First-principles data

CH3CH2I* → C2H5* + I* on Ir(111) at an hfac precoverage of 1.9 nm⁻², 1.61 nm² cell, hfac: hexafluoroacetylacetonate by harmonic transition-state theory on RPBE//rev-vdW-DF2 (remark: any barrier to entering the layer is left out; further bonds break past the saddle) → log10(reaction probability per collision from the gas) at 300 °C, site blocking by the layer ignored -9.9
surface reaction NbI5* → NbI4* + I* on silicon-terminated NbSi2(10-12) precovered with 6.5 CH3/nm², in-plane cell area 1.53 nm² by harmonic transition-state theory on RPBE//rev-vdW-DF2 (remark: the barrier may be far too high, as the path may not begin at the reactant's lowest pose; the surface itself rearranges; the layer rearranges into a higher form than its reference, and a lower one may exist; may include a further rebuilding of the surface; may be too fast, as any rise to the separated fragments isn't counted) → log10(reaction probability per collision from the gas) at 300 °C, site blocking by the layer ignored -44.2
reaction Ti(CH3)Cl3* → TiCl3* + CH3* on Al-terminated Al3Ti(110) whose surface already holds 5.7 C2H5 per nm², in-plane cell area 1.4 nm² by harmonic transition-state theory on rev-vdW-DF2 (remark: this method missed its lab check on clean surfaces' barriers; the program warned about an electronic state; the layer rearranges into a higher form than its reference, and a lower one may exist; a lower path may have been missed; only an estimate, as no saddle converged; may be too fast, as any rise to the separated fragments isn't counted) → log10(reaction probability per collision from the gas) at 300 °C, site blocking by the layer ignored -18.6
the reaction (CH3)2NNH2* → CH3N(CH2)NH2* + H* on Rh(111) precovered with 1.9 acac per nm², 1.57 nm² cell, acac: acetylacetonate by harmonic transition-state theory on r²SCAN+rVV10//rev-vdW-DF2 (remark: the same calculation in rev-vdW-DF2 missed its lab check on clean surfaces' barriers; the barrier may be too high, as the path starts above the reactants' lowest state; any barrier to entering the layer is left out; the slab's lower magnetic state isn't used; may be too fast, as any rise to the separated fragments isn't counted) → log10(reaction probability per collision from the gas) at 300 °C, site blocking by the layer ignored 0.0
reaction MoH2(EtCp)2* → MoH(EtCp)2* + H* on Mo(110) precovered with 9.1 CO per nm², in-plane cell area 1.75 nm² by harmonic transition-state theory on RPBE//rev-vdW-DF2 (remark: may be too fast, as any rise to the separated fragments isn't counted) → log10(reaction probability per collision from the gas) at 300 °C, site blocking by the layer ignored -21.5
Cl transfer to the surface (MoCl5* → MoCl4* + Cl*) on the Si-terminated (112) slab of tetragonal MoSi2 with a preadsorbed I layer of 5.6 atoms nm⁻², in-plane cell area 1.24 nm² by harmonic transition-state theory on optB88-vdW//rev-vdW-DF2 (remark: the same calculation in rev-vdW-DF2 missed its lab check on clean surfaces' barriers; the surface itself rearranges; the layer rearranges into a higher form than its reference, and a lower one may exist; the search may have missed a lower arrangement of the layer; any barrier to entering the layer is left out) → log10(reaction probability per collision from the gas) at 300 °C, site blocking by the layer ignored 0.0
Si3H8* scission to SiH3SiH2SiH2* + H* over Ni-terminated δ-phase Ni2Si (100) (lattice axes b < a < c) carrying 2.9 preadsorbed PF3 per nm², in-plane cell area 1.05 nm² by harmonic transition-state theory on RPBE//rev-vdW-DF2 (remark: the layer rearranges into a higher form than its reference, and a lower one may exist) → log10(reaction probability per collision from the gas) at 300 °C, site blocking by the layer ignored 0.0
reaction Ni(tmeda)Cl2* → NiCl2* + tmeda* on Ni/Si-terminated NiSi(111) precovered with 5.2 Cl per nm², 1.54 nm² cell, tmeda: tetramethylethylenediamine by harmonic transition-state theory on RPBE//rev-vdW-DF2 (remark: the layer rearranges into a higher form than its reference, and a lower one may exist; the search may have missed a lower arrangement of the layer; the path may rise further; any barrier to entering the layer is left out; only an estimate, as no saddle converged; may be too fast, as any rise to the separated fragments isn't counted; may be bound too weakly, as this method favours another spin) → log10(reaction probability per collision from the gas) at 300 °C, site blocking by the layer ignored -19.9
the reaction MoF5* → MoF4* + F* on Si-terminated Mo3Si(110) precovered with 17.7 Mo per nm², 1.35 nm² cell by harmonic transition-state theory on RPBE//rev-vdW-DF2 (remark: may be too fast, as any rise to the separated fragments isn't counted; further bonds break past the saddle) → log10 of the reactive uptake coefficient per gas-surface collision at T = 300 °C 0.0
reaction SiHCl3* → SiCl3* + H* on Si-terminated MnP-type RhSi(011) (axes b < a < c) precovered with 12.6 Si per nm², in-plane cell area 1.58 nm² by harmonic transition-state theory on RPBE//rev-vdW-DF2 (remark: the search may have missed a lower arrangement of the layer; may be too fast, as any rise to the separated fragments isn't counted) → log10 of the reactive uptake coefficient per gas-surface collision at T = 300 °C -10.3
the reaction Al(N(CH3)2)3* → Al(N(CH3)2)2* + N(CH3)2* on Al/Sc-terminated Al3Sc(111) precovered with 3.4 N(CH3)2 per nm², 2.03 nm² cell by harmonic transition-state theory on r²SCAN+rVV10//rev-vdW-DF2 (remark: the same calculation in rev-vdW-DF2 missed its lab check on clean surfaces' barriers; the layer rearranges into a higher form than its reference, and a lower one may exist; any barrier to entering the layer is left out; may be too fast, as any rise to the separated fragments isn't counted) → log10(reaction probability per collision from the gas) at 300 °C, site blocking by the layer ignored -7.6
surface reaction SiH2I2* → SiH2I* + I* on silicon-terminated CoSi2(111) precovered with 3.4 acac/nm², 1.49 nm² cell, acac: acetylacetonate by harmonic transition-state theory on optB88-vdW//rev-vdW-DF2 (remark: the same calculation in rev-vdW-DF2 missed its lab check on clean surfaces' barriers; the layer has a lower arrangement that the search missed; the surface itself rearranges; counts from the reactant's rearranged layer; the top may be too high, as its layer is in a higher form than the reactant's; the barrier may be too low, as DFT didn't follow the whole path; a lower path may have been missed) → log10(reaction probability per collision from the gas) at 300 °C, site blocking by the layer ignored -4.6
the reaction RuCl4* → RuCl3* + Cl* on Al-terminated RuAl(100) precovered with 2.8 CH3CH(CH2)CH3 per nm², 1.07 nm² cell by harmonic transition-state theory on rev-vdW-DF2 (remark: this method missed its lab check on clean surfaces' barriers; may be too fast, as any rise to the separated fragments isn't counted) → log10(reaction probability per collision from the gas) at 300 °C, site blocking by the layer ignored 0.0
the reaction SiH3N(CH3)2* → N(CH3)2* + SiH3* on Si-terminated IrSi(011) (axes b < a < c) precovered with 19.1 Ir per nm², 1.57 nm² cell by harmonic transition-state theory on r²SCAN+rVV10//rev-vdW-DF2 (remark: the same calculation in rev-vdW-DF2 missed its lab check on clean surfaces' barriers; only an estimate, as no saddle converged; may be too fast, as any rise to the separated fragments isn't counted; a reactant or product has no intact minimum; further bonds break past the saddle) → log10 of the reactive uptake coefficient per gas-surface collision at T = 300 °C 0.0
the reaction WO2F2* → WO2F* + F* on Si-terminated tetragonal WSi2(112) precovered with 4.8 O per nm², 1.24 nm² cell by harmonic transition-state theory on optB88-vdW//rev-vdW-DF2 (remark: the same calculation in rev-vdW-DF2 missed its lab check on clean surfaces' barriers; the barrier may be too high, as the path starts above the reactants' lowest state; the saddle has no imaginary mode on a rigid slab; the surface itself rearranges; any barrier to entering the layer is left out) → log10(reaction probability per collision from the gas) at 300 °C, site blocking by the layer ignored 0.0
reaction PtCl2(CO)2* → PtCl2(CO)* + CO* on Si-terminated PtSi(011) (axes b < a < c) precovered with 17.7 Pt per nm², in-plane cell area 1.58 nm² by harmonic transition-state theory on RPBE//rev-vdW-DF2 (remark: the surface itself rearranges; may be too fast, as any rise to the separated fragments isn't counted) → log10 of the reactive uptake coefficient per gas-surface collision at T = 300 °C 0.0
reaction Co(tmeda)Cl2* → Co(CH3N(CH2)CH2CH2N(CH3)CH3)Cl2* + H* on Co/Si-terminated CoSi(100) precovered with 3.8 I per nm², 1.56 nm² cell, tmeda: tetramethylethylenediamine by harmonic transition-state theory on rev-vdW-DF2 (remark: this method missed its lab check on clean surfaces' barriers; the search may have missed a lower arrangement of the layer; any barrier to entering the layer is left out; may be too fast, as any rise to the separated fragments isn't counted) → log10(reaction probability per collision from the gas) at 300 °C, site blocking by the layer ignored 0.0
HCHO(ads) → CH2(ads) + O(ads) on chd-precovered (1.9 nm⁻²) Ru(0001), 1.59 nm² cell, chd: 1,3-cyclohexadiene by harmonic transition-state theory on optB88-vdW//rev-vdW-DF2 (remark: the same calculation in rev-vdW-DF2 missed its lab check on clean surfaces' barriers; any barrier to entering the layer is left out) → log10(reaction probability per collision from the gas) at 300 °C, site blocking by the layer ignored -0.1
AlH2(Me-amd)* decomposition to AlH2* and Me-amd* over Al/Ir-terminated IrAl(110), Me-amd: N,N'-dimethylacetamidinate by harmonic transition-state theory on RPBE//rev-vdW-DF2 (remark: the barrier may be far too high, as the path may not begin at the reactant's lowest pose; DFT didn't follow the whole path) → log10 of the reactive uptake coefficient per gas-surface collision at T = 300 °C -2.1
Si2Cl6(ads) → 2 SiCl3(ads) on TaSi2(10-12) (Si-terminated) with a preadsorbed Si coverage of 11.8 nm⁻², in-plane cell area 1.53 nm² by harmonic transition-state theory on RPBE//rev-vdW-DF2 (remark: may be too fast, as any rise to the separated fragments isn't counted) → log10 of the reactive uptake coefficient per gas-surface collision at T = 300 °C -29.6
the reaction Cu(hfac)(vtms)* → Cu(vtms)* + hfac* on Al-terminated θ-CuAl2(001) precovered with 13.7 H per nm², 1.83 nm² cell, hfac: hexafluoroacetylacetonate, vtms: vinyltrimethylsilane, SiC5H12 by harmonic transition-state theory on optB88-vdW//rev-vdW-DF2 (remark: the same calculation in rev-vdW-DF2 missed its lab check on clean surfaces' barriers; the surface itself rearranges; the layer rearranges into a higher form than its reference, and a lower one may exist; may include a further rebuilding of the surface; may be too fast, as any rise to the separated fragments isn't counted) → log10(reaction probability per collision from the gas) at 300 °C, site blocking by the layer ignored 0.0
surface reaction AlCl3* → AlCl2* + Cl* over NiAl(110) (Al/Ni termination) at a Me-amd coverage of 3.0 per nm², 1.64 nm² cell, Me-amd: N,N'-dimethylacetamidinate by harmonic transition-state theory on rev-vdW-DF2 (remark: this method missed its lab check on clean surfaces' barriers; any barrier to entering the layer is left out; may be too fast, as any rise to the separated fragments isn't counted) → log10(reaction probability per collision from the gas) at 300 °C, site blocking by the layer ignored 0.0
formation of AlH(CH3)* and CH3* from AlH(CH3)2* on the Al/Rh-terminated (110) facet of RhAl already carrying 15.8 Rh adatoms per nm², in-plane cell area 1.01 nm² by harmonic transition-state theory on rev-vdW-DF2 (remark: this method missed its lab check on clean surfaces' barriers; the barrier may be far too high, as the top wasn't joined to the reactant; no saddle, as the path falls straight to the products) → log10 of the reactive uptake coefficient per gas-surface collision at T = 300 °C 0.0
reaction Ti(CH3)Cl3* → Ti(CH3)Cl2* + Cl* on Al-terminated γ-TiAl(110) precovered with 6.6 C2H5 per nm², in-plane cell area 1.37 nm² by harmonic transition-state theory on rev-vdW-DF2 (remark: this method missed its lab check on clean surfaces' barriers; the barrier may be far too high, as the path may not begin at the reactant's lowest pose; the surface itself rearranges; the layer rearranges into a higher form than its reference, and a lower one may exist; may include a further rebuilding of the surface; the barrier may be far too high, as the top wasn't joined to the reactant; no saddle, as the path falls straight to the products; may be too fast, as any rise to the separated fragments isn't counted) → log10(reaction probability per collision from the gas) at 300 °C, site blocking by the layer ignored -18.2